r2SCAN+rVV10//PBE0-D3(BJ) run on the gas-phase reaction MoI4 → MoI3 + I (remark: not checked against measurements) finished: reaction enthalpy at 298 K = 243.4 kJ mol⁻¹
ωB97M(2)//PBE0-D3(BJ) run on gas-phase reaction Al(CH2CHCH2)Cl2 → AlHCl2 + CH2CCH2 (remark: not checked against measurements) finished: reaction enthalpy at 298 K = 169.0 kJ mol⁻¹
CCSD(T)//PBE0-D3(BJ) run on gas-phase reaction TiMe4 + NH3 → TiMe3(NH2) + CH4 (remark: not checked against measurements) finished: reaction enthalpy at 298 K = -115.7 kJ mol⁻¹
ωB97M(2)//PBE0-D3(BJ) run on gas-phase reaction Ga(NEt2)3 + NH3 → Ga(NH2)(NEt2)2 + HNEt2 (remark: not checked against measurements) finished: reaction enthalpy at 298 K = -4.4 kJ mol⁻¹
CCSD(T)//PBE0-D3(BJ) run on gas-phase reaction Te(OMe)2 → TeH(OMe) + HCHO (remark: not checked against measurements) finished: reaction enthalpy at 298 K = 64.7 kJ mol⁻¹
PW6B95-D3(BJ)//ωB97X-D3(BJ) run on gas-phase H₂O activation by Ir(CH₂CHCH₂)(CO)₃ through oxidative addition to yield IrH(CH₂CHCH₂)(OH)(CO)₃ (remark: the same calculation in ωB97M-V missed its lab check on transition metals' reaction enthalpies) finished: enthalpy of reaction at 298 K = 99.5 kJ mol⁻¹
r2SCAN-D4//ωB97X-D3(BJ) run on ligand-exchange pathway from WOCl₄ + AlI₃ to WOCl₃I + AlClI₂ in the gas phase (remark: not checked against measurements) finished: enthalpy of reaction at 298 K = -0.3 kJ mol⁻¹
ωB97M-V//ωB97X-D3(BJ) run on the gas-phase silylation ScCp3 + SiH4 → Sc(SiH3)Cp2 + CpH (remark: not checked against measurements) finished: enthalpy of reaction at 298 K = 101.6 kJ mol⁻¹, reaction Gibbs energy ΔrG at 100 °C and 1 bar = 77.3 kJ mol⁻¹, reaction Gibbs energy ΔrG at 200 °C and 1 bar = 71.5 kJ mol⁻¹, reaction Gibbs energy ΔrG at 300 °C and 1 bar = 66.0 kJ mol⁻¹, reaction Gibbs energy ΔrG at 400 °C and 1 bar = 60.5 kJ mol⁻¹
ωB97M(2)//PBE0-D3(BJ) run on gas-phase reaction WCl4 → WCl3 + Cl finished: reaction enthalpy at 298 K = 368.0 kJ mol⁻¹
ωB97M(2)//PBE0-D3(BJ) run on gas-phase reaction Ti(nBu)(NMe2)3 → TiH(NMe2)3 + C4H8, C4H8: 1-butene (remark: not checked against measurements) finished: reaction enthalpy at 298 K = 113.7 kJ mol⁻¹
rev-vdW-DF2//PBE0-D3(BJ) run on the gas-phase reaction Al(CH3CH(CH3)O)(CH3)2 → Al(CH3CHO)(CH3)2 + CH3 (remark: not checked against measurements) finished: reaction enthalpy at 298 K = 342.4 kJ mol⁻¹
r2SCAN+rVV10//PBE0-D3(BJ) run on gas-phase reaction Al(C2H5)Cl2 → AlHCl2 + C2H4 (remark: the same calculation in ωB97M-V missed its lab check) finished: reaction enthalpy at 298 K = 138.1 kJ mol⁻¹
ωB97M-V//PBE0-D3(BJ) run on gas-phase reaction SnCl3(OMe) → SnHCl3 + HCHO (remark: not checked against measurements) finished: reaction enthalpy at 298 K = 101.0 kJ mol⁻¹, Gibbs free energy change of the reaction at 298 K and 1 bar = 58 kJ mol⁻¹, Gibbs free energy change of the reaction at 500 K and 1 bar = 26 kJ mol⁻¹, Gibbs free energy change of the reaction at 700 K and 1 bar = -5 kJ mol⁻¹
PBE0-D3(BJ)//ωB97X-D3(BJ) run on gas-phase reaction Hf(CH3O)(MeCp)2(CH3) + Si(NH2)4 → Hf(MeCp)2(CH3)(NH2) + Si(NH2)3(OCH3), second reactant: a molecular model of an amino group; surface modeled: silicon nitride (remark: not checked against measurements) finished: enthalpy of reaction at 298 K = 18.2 kJ mol⁻¹
rev-vdW-DF2//PBE0-D3(BJ) run on gas-phase reaction Al(CH3)I2 → Al(CH3)I + I (remark: not checked against measurements) finished: reaction enthalpy at 298 K = 321.0 kJ mol⁻¹
PW6B95-D3(BJ)//ωB97X-D3(BJ) run on gas-phase abstraction Ru(cymene)(tmm) + H → Ru(cyclo[C(CH(CH3)2)CHCHC(CH2)CHCH])(tmm) + H2, cymene: p-cymene, tmm: trimethylenemethane (remark: the same calculation in ωB97M-V missed its lab check on transition metals' reaction enthalpies) finished: enthalpy of reaction at 298 K = -58.2 kJ mol⁻¹